Simulation summary

PET-MAD-S 1.6+D3(BJ) (machine-learned potential) predicts that GaB3N4 [Imm2] has a formation enthalpy of -0.74 eV per atom.